silver manganese oxide (AgMn4O8) in R-3m, uniaxial strain ∥ [11-20]: +1.6% / GGA-PBEsol / computed energy gap 0.00 eV
cadmium zinc oxide (CdZn5O6) in P3m1, (0001) plane strained biaxially by -1.5%, remaining dimensions unchanged / PBE+D3 / computed energy gap 0.28 eV